First-principles data

Q: What does r²SCAN+U give for Tl2SrNpF8 [Pmmm]?
A: The nearest-neighbour bond length d(Np–F) is 2.22 Å, the nearest-neighbour bond length d(Sr–F) is 2.48 Å and the nearest-neighbour bond length d(Tl–F) is 2.67 Å.

Task: estimate the r²SCAN result for Sc8AsP3Se4 [R-3m].
Answer: 3d orbital population per Sc atom (occupied states) 1.9, centroid of the occupied Sc 3d PDOS (E_F = 0) -3.29 eV, 4s orbital population per As atom (occupied states) 1.6, centroid of the occupied As 4s PDOS (E_F = 0) -11.67 eV, 4p orbital population per As atom (occupied states) 4.1 and centroid of the occupied As 4p PDOS (E_F = 0) -3.45 eV

Q: What does r²SCAN give for LiPuO3 [Pnma]?
A: The hole effective mass along the c axis is 2.2 m₀, the effective hole mass parallel to a is 2.4 m₀ and the hole effective mass along the b axis is 3.6 m₀.

Task: estimate the r²SCAN result for NbSbO4 [P-1].
Answer: m* of holes at 20° from the normal to (001) 0.99 m₀, m_h* (25° from a*) 2.2 m₀ and hole effective mass at 14° from the b axis 4.5 m₀